First-principles data

We ran a model fitted to full electron-phonon transport (PBEsol, on bands fitted to HSE06's) on beryllium imide (No. 129) (carriers: electrons) and found that its maximum n-type power factor (direction-averaged, from a model fitted to full matrix elements) is 24 μW/(cm K²).